Calculated properties

formula	case	theory	remark	lower principal strain of the bottom electrode to fit the film (positive if tensile) [%]	higher principal strain of the bottom electrode to fit the film (positive if tensile) [%]	lower principal strain of the top electrode to fit the film (positive if tensile) [%]	higher principal strain of the top electrode to fit the film (positive if tensile) [%]
tetragonal-phase (P4mm) PbTiO$_{3}$ (001) capacitor with a SrO-ended SrRuO$_{3}$(001) lower electrode and an Ir(001) upper electrode, shorted	17 cation planes thick, ending in TiO2, cubic perovskite SrRuO3 and fcc Ir strained to fit the film, abrupt single-domain model	r²SCAN+rVV10	not checked against measurements	-1.0	-1.0	0.8	0.8